{"formula": "hydrogen-terminated silicon (110) with one Si-H bond per top-layer atom", "case": "etch step (*Si)(*SiH)2SiH + CF3(g) → (*Si)(*SiH)2Si• + CHF3(g) (CF3• taking H), simulation cell of 1.25 nm²", "xc": "r²SCAN+rVV10", "out-of-plane dipole change per cell at the transition state (relative to the surface before reaction, positive outwards) [e Å]": -0.11, "Hirshfeld (stockholder) charge of the reacting silicon atom in the activated complex [e]": 0.05, "Hirshfeld (stockholder) charge of the reacting hydrogen atom in the activated complex [e]": -0.08, "Hirshfeld (stockholder) charge of the reacting carbon atom in the activated complex [e]": 0.26, "Δμ per cell along the outward normal (final minus initial surface, any gaseous product removed) [e Å]": -0.01}
{"formula": "(0001) face of alpha-quartz SiO2 bearing 9.7 geminal silanols per square nanometer", "case": "etch step (*O)SiF3 + HCl(g) + H2O(g) → *OH + H2O(g) + SiClF3(g) (HCl breaking the last Si-O back bond, with H2O as the proton's relay; once the site has reacted with 1 HF), simulation cell of 1.44 nm²", "xc": "r²SCAN+rVV10", "Δμ per cell along the outward normal (final minus initial surface, any gaseous product removed) [e Å]": 0.21}
{"formula": "hydrogen-terminated germanium (110) with one Ge-H bond per top-layer atom", "case": "etch step (*Ge)(*GeH)2GeF + HCl(g) → (*Ge)(*GeH)GeClF + *GeH2 (HCl breaking the Ge-Ge chain bond), simulation cell of 1.36 nm²", "xc": "r²SCAN+rVV10", "out-of-plane dipole change per cell at the transition state (relative to the surface before reaction, positive outwards) [e Å]": -0.12, "Hirshfeld (stockholder) charge of the reacting chlorine atom in the activated complex [e]": -0.10, "Hirshfeld (stockholder) charge of the reacting hydrogen atom in the activated complex [e]": -0.01, "shift in the cell's outward dipole moment in the adsorbed-product state, referenced to the surface before the step [e Å]": -0.08}